Computed values

DD-RSH-CAM run on BiN9 (P-1), substitutional C on the N site (site 1 of 9), substituted fraction x = 1/36 (remark: doubtful) finished: theoretical widest band gap in the vicinity of the Fermi level = 2.694 eV
r2SCAN run on GaAl5P3As3 (Pm), neutral vacant Al site (site 2 of 5), vs. pure elements, 24 atoms/cell finished: defect formation energy = 4.44 eV
r2SCAN run on Cs2Pt3S4 (Fmmm), Cl substituting for S, 1 in 16 finished: net spin magnetization integrated over the cell = 1 μ_B, highest spin magnetic moment among all atomic sites = 0.182 μ_B
r2SCAN run on ordered InTe0.75S0.25 (Pm) (remark: doubtful: it relaxed to a cell whose proportions differ from the given one's by over 8%) finished: V/N = 31.6 Å3/atom